When protactinium vanadium nitride (Pa$_{15}$VN$_{16}$) [Im$\bar{3}$m, cubic] (NSP calculation) is calculated with DFT (r2SCAN), the calculated band gap is 0.0 eV.

We ran G0W0@r2SCAN on Ge$_2$SiSe$_6$ [Ibam, orthorhombic] and found that its calculated band gap by G0W0 is 2.17 eV.

When lithium tantalum niobium oxide (Li$_4$TaNb$_3$O$_{12}$) [R3, rhombohedral] is calculated with HSE06 (on a learned potential's structures, which DFT didn't relax again where its forces were small, with any size correction from that potential's own relaxations, and in HSE06's lattice), the migration barrier for O by vacancies in all three directions, by HSE06 is 0.97 eV.

We ran DFT (r2SCAN) on the Sc-Mg-Al compound ScMg$_2$Al [Pmmm, orthorhombic] and found that its bulk modulus is 59 GPa.

We ran DFT (r2SCAN) on LuNiBC [P4/nmm, tetragonal] and found that its volume is 11 Å³/atom.

When zinc vanadium oxide (Zn$_2$V$_3$O$_8$) [P31c, trigonal] is calculated with r2SCAN+U (remark: the magnetic order is undecided), the net magnetic moment is 0.2 μB/atom.

When Ca$_7$BeGe$_{16}$O$_{40}$ [Cm, monoclinic] is calculated with r2SCANh, the calculated band gap with spin-orbit coupling is 4.48 eV, the density is 5.07 g/cm³ and the energy above competing phases is 30 meV/atom.

When lithium niobium oxide (LiNb$_2$O$_4$) [Pnnm, orthorhombic] is calculated with DFT (r2SCAN), the volume is 11 Å³/atom.

When CrB-type NdGa is calculated with DFT-PBEsol, the shear modulus is 18 GPa and the Young's modulus is 50 GPa.

When calcium copper arsenide (CaCuAs) [P6$_3$/mmc, hexagonal] is calculated with DFT (r2SCAN), the density is 4.98 g/cm³, the energy above competing phases is -87 meV/atom and the cohesive energy is 3.90 eV/atom.

We ran DFT (r2SCAN) on the (111) face of W-Be compound WBe$_{12}$ [I4/mmm, tetragonal] and found that its surface energy is 2.5 J/m2.

We ran r2SCAN+rVV10 on the Y-Zr-Sn compound YZr$_2$Sn [Cmcm, orthorhombic] and found that its net magnetic moment is 0.0 μB/atom.